Simulation summary

| crystal | space group | system | theory | remark | result |
|---|---|---|---|---|---|
| monoclinic Sr2IrCd2 | C2/m, no. 12 | - | HSE12s | - | volume per atom 29 Å³ per atom |
| monoclinic Cd5B3O9Cl | Cm, no. 8 | point defect V_Cd⁰ (next to 2 Cl and 4 O), calculated in a cell of 36 atoms | WC | - | net spin magnetisation per cell 2 μ_B; largest single-site spin moment (m_max) 0.158 μ_B |
| Ti4Ga5Sn | P4/m | Hg substituting for Ga (next to 5 Ga, 1 Sn and 6 Ti), 1 in 15 | PBEsol | - | electronic DOS in a window of about ±0.4 eV centered on the Fermi energy 0.561 states/eV per atom |
| TiNi2ZnAl4 | I4/mmm | - | HSEsol | - | electronic DOS in a window of about ±0.4 eV centered on the Fermi energy 0.317 states/eV per atom |
| tetragonal SrNbO3 | - | (100) face, 8.5 Å thick | r²SCAN | - | E_vac − EF 2.7 eV |
| Na4UO5 | I4/m | neutral Na interstitial, 40-atom cell, from the pure elements | MS-PBEl | doubtful: it includes the strain energy of another functional's geometry | formation energy E_f 0.9 eV |
| TiNbNi2Zn2 | P-3m1 | (10-10) surface, 14.7 Å film | r²SCAN | - | E_vac − EF 4.8 eV |
| tetragonal VSiSb | P4/nmm, no. 129 | (100) face, 3.5 Å thick | LDA | doubtful: the run may have ended in a false, metastable or unconverged electronic or spin state | calculated bandgap energy 0.0 eV |
| monoclinic VPt2S3Se3 | Cm, no. 8 | two-dimensional structure, 1 monolayer | rev-vdW-DF2 | doubtful: the smearing may have much effect on the result | net magnetic moment μ 0.1 μB per atom |
| tetragonal Ti2Ir6B | P4/mmm, no. 123 | point defect V_B⁰, calculated in a cell of 36 atoms | PBEsol | - | electronic DOS in a window of about ±0.4 eV centered on the Fermi energy 0.381 states/eV per atom |
| tetragonal In2Ga3Sb5 | I-4m2, no. 119 | (100) face, 8.9 Å thick | PBEsol | - | E_vac − E_VBM 4.5 eV |
| monoclinic VSn3S4Se4 | P2/m, no. 10 | point defect Sb_S (next to 3 Sn), 1 in every 8 substituted | rVV10 | - | electronic DOS in a window of about ±0.4 eV centered on the Fermi energy 0.334 states/eV per atom; degree of spin polarisation around EF 20.66 %; net spin magnetisation per cell 1.611 μ_B; largest single-site spin moment (m_max) 1.085 μ_B |
| YTi2Co2 | I4/mmm | (100) surface, 16.4 Å film | LDA | - | electronic DOS in a window of about ±0.2 eV centered on the Fermi energy 1.016 states/eV per atom |
| Sc8Te7Se5 | P1 | - | PBEsol | - | volume per atom 26 Å³ per atom |
| hexagonal SrGa5 | P6/mmm, no. 191 | (11-20) face, 6.8 Å thick | HSEsol | - | E_vac − EF 3.6 eV |
| triclinic CsVS3 | P-1, no. 2 | (100) face, 10.3 Å thick | r²SCAN | doubtful | specific surface energy 0.2 J/m² |
| rhombohedral MoRuCoSi3 | R3m, no. 160 | point defect Mn_Mo (4-fold site), 1 in every 6 substituted | PBEsol | - | electronic DOS in a window of about ±0.4 eV centered on the Fermi energy 0.379 states/eV per atom |
| TiCuAl6 | P4/mmm | neutral B interstitial, 32-atom cell, from the pure elements | HSE06 | doubtful: it includes the strain energy of another functional's geometry | formation energy E_f 0.8 eV |
| Fe2PtNi2 | P4mm | - | PBEsol+DMFT | - | largest long-lived d-shell local moment in the paramagnetic state 2.433 μ_B; largest equal-time local magnetic moment of any d shell 2.719 μ_B |
| Ba2FeGe2O7 | P-421m | neutral Ba vacancy, 48-atom cell | vdW-DF-cx | - | net spin magnetisation per cell 18 μ_B; largest single-site spin moment (m_max) 3.830 μ_B |
| BaPtAuBiSb | P21/m | (100) surface, 9.8 Å film | HSE06 | doubtful: it includes the strain energy of another functional's geometry | specific surface energy 0.5 J/m² |
| CaAu2GaGe | P4/nmm | neutral Au-on-Ca antisite, 30-atom cell, from the pure elements | r²SCAN | - | formation energy E_f 3.6 eV |
| monoclinic Al8PAs5Sb2 | Cm, no. 8 | point defect V_Al⁰ (site 3 of 8), calculated in a cell of 32 atoms | AM05 | doubtful | calculated max. energy gap near EF 0.821 eV |
| monoclinic Cs4IrO4 | C2/m, no. 12 | - | HSEsol | - | largest single-site spin moment (m_max) 1.415 μ_B |